Task: estimate the r2SCAN with a full core hole result for an O atom (neighbours Ga at 1.80 Å (which has 4 O), In at 2.09 Å (6 O), In at 2.19 Å (5 O)) in a-InGaZnO (In:Ga:Zn = 2:1:1) (no defects, quench #7, broadening = 1 eV, energy calibrated to expt. ZnO peak) (remark: not checked against measurements; a learned potential made the glass).
Answer: oxygen K-edge photoabsorption cross section at peak 1 of 3 1.11 Mb, peak absorption cross section at the oxygen K edge (2nd peak out of 3) 0.69 Mb and oxygen K-edge X-ray absorption cross section at peak 3 of 3 0.70 Mb

Task: estimate the GGA-PBEsol result for wurtzite-type AlN containing 2.08 at.% substitutional arsenic on an anion basis (homogeneous ferroelectric switching via the layered hexagonal (h-BN-like) state, Al₄₈N₄₇As supercell, zero external stress) (remark: not checked against measurements).
Answer: polarization reversal barrier 216.6 meV per formula unit, energy offset of the reversed-polarization state from the starting state, without dopant migration 0.0 meV per formula unit and ferroelectric polarization P_s along c, half of the total reversal 2P_s 131.9 μC/cm²

Task: estimate the r2SCAN+rVV10 result for a substrate-free ZrO₂ film 6 cation layers thick, cut parallel to the (-111) plane of the monoclinic P21/c crystal (with 2 H2O taken up on each face, doped with 1 La for Zr and 1 interstitial H per 44 Å² cell, dopants in the outermost cation layer) (remark: this method missed its lab check).
Answer: E_seg vs. slab center (negative favors segregation) -1.453 eV per La

Q: What does r2SCAN+rVV10//rev-vdW-DF2 give for the NO adsorbate on molybdenum (110) with ethylbenzene preadsorbed at an areal density of 1.7 nm⁻² (1.75 nm² cell, PhEt: ethylbenzene) (remark: the same calculation in rev-vdW-DF2 missed its lab check on clean surfaces; the search may have missed a lower arrangement of the layer; the clean surface's cell may differ in width)?
A: The ΔΔE_ads vs. clean surface (positive = weaker binding) is -0.13 eV.

Q: What does r²SCAN give for a Zn atom (bonded to 4 O; 3.91 Å from the defect) at an O vacancy (charge 0; the missing O was bonded to 1 In and 2 Ga; nearest metals Ga at 1.7 Å, Ga at 1.8 Å, In at 2.6 Å, In at 3.2 Å and Zn at 3.5 Å) in a-InGaZnO (In:Ga:Zn = 2:3:1) (remark: not checked against measurements; a learned potential made the glass; with the core hole its sign may differ)?
A: The initial-state ΔBE(Zn 1s) vs. the Zn mean in the defect-free film is 0.20 eV and the change in the atom's initial-state Zn 1s binding energy on introducing the defect is -0.17 eV.

Task: estimate the HISS + one-dimensional multiphonon theory with HSE06 coupling result for the complex formed by substitutional Mg on the Si site and substitutional B on the C site in 4H-silicon carbide (kk configuration on the C and Si sublattices, M = 0 μ_B (q = -1) and 1 μ_B (q = -2), metastable structure at q = -1) (remark: other routes probably dominate; depends on where the coupling is taken; such values missed their lab check badly, and real capture can be far faster).
Answer: direct NMP hole capture cross section, 300 K, charge state -2 7.3e-24 cm²

Q: What does ωB97M-V/SMD//B3LYP-D4 with no outer waters give for [Cr(C₃H₃O₄)(H₂O)₄]2+ (solvent: water) (octahedral, quartet, ligand bound by 2 carboxyl O, protonated at carboxyl O; ligand, in any protonation state: malonate)?
A: The IAO charge on Cr is 1.58 e, the IAO charge on the malonate ligand is -0.40 e, the average intrinsic atomic orbital (IAO) charge per coordinated water molecule is 0.21 e, the partial charge on the most positive H atom from intrinsic atomic orbital analysis is 0.453 e and the integrated spin density on Cr is 2.92.

Task: estimate the r²SCAN result for an In atom (with a share of the trapped electrons; neighbours O at 2.05, 2.15, 2.39 and 2.60 Å; nearest metal Zn at 2.55 Å; 3.89 Å from the defect) at an O vacancy holding one H (charge -1; as H on metal; the missing O was bonded to 3 In and 1 Zn; nearest metals In at 2.0 Å, Zn at 2.4 Å, In at 2.4 Å, In at 2.5 Å and Zn at 2.9 Å) in a-InGaZnO (In:Ga:Zn = 2:1:3) (remark: such values missed their lab check, which had only other elements; a learned potential made the glass; metals trap two of the electrons, and in HSE06 such forms are almost never as stable as charge +1; includes a lasting rearrangement of the glass; the sign means little, as η is near 1).
Answer: QCC C_Q for In-115 -424 MHz and electric-field-gradient (EFG) asymmetry η 0.96

Task: estimate the DFT-LDA result for Pca2₁ ZrO₂ with 6.25% Er on cation sites, compensated by vacancies on 1.56% of O sites ((001) layer under equibiaxial strain of -2%, one Zr₃₀Er₂O₆₃ special quasi-random cell, domain-wall-free polarization reversal through the tetragonal phase) (remark: the same calculation in r2SCAN+rVV10 missed its lab check; real films switch at far lower fields).
Answer: E_c,int from the path's maximum slope, forward direction 10.0 MV/cm and backward intrinsic coercive field (maximum-slope estimate from the switching path) 9.7 MV/cm

Q: What does r2SCAN+rVV10 give for a single Nb atom adsorbed on Al(100) (remark: the adatom is metastable, as it's lower once it enters or rearranges the surface; functionals disagree on its spin)?
A: The minimum adatom–Al distance in the ground-state adsorption geometry is 2.61 Å, the Δz from the clean surface's topmost atom, at the most stable binding site is 1.44 Å and the abs(m_s) of the adatom from Hirshfeld partitioning, lowest-energy adsorption site is 1.50 μB.

Task: estimate the r²SCAN result for a Si•(O₂Si) dangling bond near the Si(110)/SiO₂ boundary (1.4 Å into the amorphous SiO2 from interface 1, total charge 0, reaction: Si-H + HCl → Si-Cl + H2) (remark: one path at one site in one model; the products have a lower arrangement; only H's modes are counted; not checked against measurements).
Answer: ΔZPE of the forward barrier for H -0.066 eV, ZPE correction to the forward barrier (D) -0.047 eV, zero-point contribution to the barrier of the back reaction with hydrogen -0.022 eV, zero-point energy correction to the reverse barrier for deuterium -0.016 eV, ZPE(final state) − ZPE(initial state), H isotope -0.044 eV and zero-point energy correction to the reaction energy, with deuterium -0.031 eV

Task: estimate the optB86b-vdW on r2SCAN geometries result for substitutional Rh on the Al site in trigonal Ni₂Al₃ (space group P-3m1, #164) (lowest-energy inequivalent site) (remark: not checked against measurements).
Answer: Rh impurity formation energy, referenced to bulk Rh and bulk Al 1.17 eV

Q: What does HSE06 on r2SCAN geometries give for a Zn atom (bonded to 4 O; 3.74 Å from the defect) (the lower in coupling of 2 such) at interstitial H (charge -1; as a hydroxyl; nearest metals Zn at 2.5 Å, Zn at 2.6 Å, Ga at 2.7 Å, In at 2.7 Å and In at 2.8 Å) in a-InGaZnO (In:Ga:Zn = 5:1:6) (remark: such values missed their lab check; a learned potential made the glass; it may ionize in a larger cell; metals trap two of the electrons, and in HSE06 such forms are almost never as stable as charge +1; includes a lasting rearrangement of the glass; the sign means little, as η is near 1)?
A: The nuclear quadrupole coupling constant C_Q of ⁶⁷Zn is 25.1 MHz.

Q: What does r2SCAN+rVV10 give for a rearranged m-ZrO₂(001) slab with HBr adsorbed on the bare surface at an areal density of 2.8 nm⁻² (lateral cell area of 1.07 nm²) (remark: a rebuilt layer, which a real surface needn't reach)?
A: The Q_Bader (mean) of added Br bound to 2 Zr is -0.66 e and the mean Br-Zr bond length for added Br bonded to 2 Zr is 2.806 Å.

Task: estimate the HSE result for Au on Si's site in zinc-blende SiGe (space group F-43m) (an ordered alloy, charge +1, spin 1, about C1 symmetry, nucleus: Si with 4 Ge at 2.38 to 2.40 Å, 3.99 Å from the atom with the most spin) (remark: the ground state is unsure).
Answer: spin-up minus spin-down electron count in the atom's Voronoi cell 0.038 electrons, l = 0 projected spin population in the atom's PAW sphere 0.001 electrons, spin-up minus spin-down p occupation in the atom's PAW sphere 0.012 electrons and d-orbital spin population in the atom's PAW sphere 0.003 electrons

Q: What does HSE06 (partly with r2SCAN force constants) + T-matrix give for substitutional K on the Ga site in monoclinic gallium oxide (defect with net charge -2 on a six-coordinate (octahedral) Ga site) (remark: not checked against measurements; the defect's scattering is probably a little low; a charged defect's resonance can depend on the cell's size)?
A: The lowest resonant phonon-scattering frequency, sharp or broad, from the scattering phase shifts is 2.9 THz.

Q: What does binary-encounter-Bethe (BEB) theory on G0W0 levels//ωB97X-D3(BJ) give for gaseous SbOCl2 (name: dichlorooxoantimony) (remark: not checked against measurements)?
A: The total ionization cross section at an incident electron energy of 100 eV is 11.7 Å², the total ionization cross section at an incident electron energy of 200 eV is 9.14 Å², the total ionization cross section at an incident electron energy of 500 eV is 5.27 Å² and the total ionization cross section at an incident electron energy of 1000 eV is 3.17 Å².

Task: estimate the r2SCAN+rVV10//rev-vdW-DF2 result for Al(acac)(CH₃)₂(a) = Al(acac)(CH₃)(a) + CH₃(a) on Ni(111) (acac: acetylacetonate) (remark: the same calculation in rev-vdW-DF2 missed its lab check; a pose with a barely broken bond is lower; DFT didn't follow the whole path).
Answer: barrier height from the adsorbed reactant to the transition state 0.21 eV

Q: What does r²SCAN give for substitutional In on the Ti site in hexagonal Ti₂AlN (space group P6₃/mmc, #194) (remark: not checked against measurements)?
A: The In impurity formation energy, referenced to bulk In and bulk Ti is 3.69 eV.

Q: What does RPBE give for palladium at the coincidence-lattice interface of molybdenum (110) with the (0001) face of β-phase Si₃N₄ (area per solute 1.05 nm², supercell with 15:2 surface cells, rotation angle 19.5°, in-plane strains in Si₃N₄ of 3.6% and 1.5%) (remark: the same calculation in r2SCAN missed its lab check; an idealized interface, with no sites tried inside the Si3N4; the fracture surfaces are metastable)?
A: The free-surface minus interface segregation energy per solute atom (Rice-Wang, negative = embrittling), with the solute on the Mo fracture surface is 0.10 eV.

Task: estimate the HISS result for the complex formed by substitutional In and substitutional In in diamond-cubic germanium (space group Fd-3m, #227) (net magnetization 1 μB (q = -1), 0 μB (q = -2)) (remark: the pair isn't bound at some charges; such values missed their lab check).
Answer: emission FWHM at 0 K for hole capture in charge state -2 0.12 eV

Task: estimate the rev-vdW-DF2 result for the band of the symmetric Si-Cl stretch of Cl bonded to Si (mixed with the Ge-Si stretch of Si bonded to three Cl and Ge; the higher in wavenumber of 2 such; one mode per cell) at the reacting site after the step SiHCl3(g) → SiCl3* + H* (at the two atoms of one dimer (bare Si and bare Ge)) on adsorbate-free Si(001)-(2x1) (lateral cell size 2.4 nm²) (remark: the product may have lower forms).
Answer: d_avg of the bonds involved in the stretching mode 2.072 Å

Task: estimate the r2SCAN on r2SCAN+rVV10 geometries result for a surface Ta atom (bonded to 5 N, and to C of the adsorbate; 0.6 Å below the adsorbate-free surface's top heavy atom) beside intact adsorbed CF3COOH on bare cubic TaN(100), distorted (coverage 0.65 per nm²) (remark: the thin slab distorts; the surface is metastable, as it has a lower form).
Answer: atoms-in-molecules (AIM) charge on Ta in the ground state 1.83 e and Bader charge on core-ionised Ta, counting the hole's positive charge 1.32 e

Task: estimate the ωB97M-V/C-PCM//B3LYP-D4 result for Si–Si oxidation by HO₂⁻(aq) in silicon modeled as the Si(OH)₃-SiH₂F cluster (stepwise oxidation mechanism, 3 additional explicit waters, etchant concentration 1 mol/L) (remark: this method missed its lab check; the change with temperature is unreliable).
Answer: per-bond log10 TST rate (rate in s⁻¹) for 1 M etchant at T = 80 °C 7.8

Task: estimate the HSE06 on r2SCAN geometries result for an O atom (neighbours In at 2.05 Å (which has 4 O), In at 2.11 Å (5 O), In at 2.23 Å (5 O); 2.37 Å from the defect) at an O vacancy holding one H (charge -1; as H on metal; the missing O was bonded to 4 In; nearest metals In at 1.7 Å, In at 1.9 Å, In at 2.6 Å, In at 2.6 Å and In at 4.0 Å) in a-InGaZnO (In:Ga:Zn = 10:1:1) (remark: such values missed their lab check; a learned potential made the glass; it may ionize in a larger cell; metals trap two of the electrons, and in HSE06 such forms are almost never as stable as charge +1).
Answer: C_Q(¹⁷O) 6.20 MHz and electric-field-gradient (EFG) asymmetry η 0.65

Task: estimate the harmonic transition-state theory on rev-vdW-DF2 result for the reaction H2O2* → OOH* + H* on Ir(111) precovered with 2.5 Me-amd per nm² (1.61 nm² cell, Me-amd: N,N'-dimethylacetamidinate) (remark: this method missed its lab check on clean surfaces' barriers; an adsorbed state may be short-lived).
Answer: log10 of the reverse reaction rate per site in s⁻¹ at unit coverages and 300 °C 8.7

Q: What does r²SCAN give for an O atom (bonded to 1 Ga and 3 Zn; 3.68 Å from the defect) at interstitial H (charge -1; as H on metal; nearest metals Zn at 1.7 Å, Ga at 1.8 Å, Ga at 2.7 Å, Zn at 2.8 Å and Zn at 3.0 Å) in amorphous gallium zinc oxide with an atomic Ga:Zn ratio of 1:2 (remark: not checked against measurements; a learned potential made the glass; usually not the lowest form at this charge; includes a lasting rearrangement of the glass; without the cell's charged background, about 0.2 eV higher per unit of positive charge; with the core hole its sign may differ)?
A: The initial-state ΔBE(O 1s) vs. the O mean in the defect-free film is -0.03 eV and the change in the atom's initial-state O 1s binding energy on introducing the defect is -0.17 eV.

Task: estimate the rev-vdW-DF2 result for the band of the antisymmetric deformation of CH3 bonded to Ru and Si (the lower in wavenumber of 2 such; 2 modes per cell) at the reacting site after the step SiHMe3 → SiMe3* + H* on pristine Ru(0001) slab (lateral cell size 1.0 nm²) (remark: such values missed their lab check in r2SCAN+rVV10; the product may have lower forms).
Answer: intensity-weighted mean harmonic frequency 1296 1/cm

Task: estimate the PBEsol ΔSCF on r2SCAN+rVV10 geometries result for an F atom (bonded to C, and to Al of the surface) of intact adsorbed hexafluorobutadiene on Al₂O₃ (amorphous, 7.2 surface F per nm²) (areal coverage of 0.90 per square nanometer) (remark: its lab check passed, but had no case like this; one small patch, and a learned potential made the glass; the surface is metastable, as it has a lower form).
Answer: binding energy E_b of the fluorine 1s level with respect to the vacuum level of the surface without adsorbates (calibrated to one measured line) 694.62 eV

Q: What does r2SCAN on HSE06 geometries give for the complex formed by a vacancy on the Mg sublattice and substitutional B on the Mg site in cubic magnesium oxide (space group Fm-3m, #225) (charge 0, spin 1/2, about Cs symmetry, nucleus: Mg with 6 O at 2.00 to 2.23 Å, 2.23 Å from the atom with the most spin) (remark: HSE06, which gave the structure, may spread the hole too far; the isotropic part lacks core polarization)?
A: The isotropic hyperfine constant a(²⁵Mg) is 4.48 MHz and the axial component b of the ²⁵Mg hyperfine tensor (A_∥ = A_iso + 2b) is -0.55 MHz.

Q: What does HSE06 + one-dimensional multiphonon theory give for a vacancy on the Ga sublattice in zinc-blende gallium phosphide (net magnetization 2 μB (q = -1), 1 μB (q = -2)) (remark: the carrier changes its orbital on the way; from an extrapolated curve; other routes probably dominate; such values missed their lab check badly, and real capture can be far faster)?
A: The direct NMP hole capture cross section, 300 K, charge state -2 is 1.6e-21 cm², the direct NMP hole capture cross section, 150 K, charge state -2 is 2.3e-23 cm², the direct NMP hole capture cross section, 450 K, charge state -2 is 4.8e-20 cm², the hole capture coefficient C_p at room temperature by direct multiphonon capture, initial charge state -2 is 2.2e-14 cm³/s and the E_a(σ_p) near 300 K, q = -2 before capture is 0.20 eV.

Task: estimate the r2SCAN+rVV10 result for layered hexagonal phase of Al₀.₆₇Sc₀.₃₃N containing calcium at 4.17% and titanium at 4.17% of the cation sites, constrained to stay flat (cell and ions relaxed to zero stress, single Al₂₈Sc₁₆Ti₂Ca₂N₄₈ SQS cell) (remark: not checked against measurements).
Answer: unit-cell edge length a 3.471 Å and lattice constant c 4.303 Å